First-principles data

GGA-PBEsol predicts that a (100) surface slab of NbTiO₄ (thickness ≈ 10 Å, indexed as {110} in the underlying tetragonal cell) has a computed E_gap of 0.00 eV.